{"compound": "AuCs4Br3", "space_group": "Cmmm", "method": "PET-OMat-S (machine-learned potential)", "volume [Å³ per atom]": 50.8}
{"compound": "ZnHg4Se2Te3", "space_group": "I-4m2", "method": "r²SCAN", "volume [Å³ per atom]": 31.7}
{"compound": "AgCo2Sc", "space_group": "P4/mmm", "method": "r2SCAN+rVV10", "volume [Å³ per atom]": 14.4}
{"compound": "CdPt2CaSr", "space_group": "Imm2", "method": "GGA-PBEsol", "volume [Å³ per atom]": 23.0}
{"compound": "TaNb3AsBi3", "space_group": "Pmm2", "method": "HSE", "volume [Å³ per atom]": 21.2}
{"compound": "1T-HfTe2", "system": "at 1.5 GPa", "method": "rev-vdW-DF2", "volume [Å³ per atom]": 29.5}
{"compound": "CuPd6Pt", "space_group": "Fm-3m", "method": "HSE", "volume [Å³ per atom]": 14.6}
{"compound": "Hf2ZrS4Se2", "space_group": "P3m1", "method": "rVV10", "volume [Å³ per atom]": 23.8}